Simulation summary

At the PBE+U level, EuAl2B2O7 (R-3c) shows a largest single-site spin moment (m_max) of 6.740 μB. According to PBE+U, Eu12GeZn6 (Im-3) has a largest single-site spin moment (m_max) of 6.830 μB.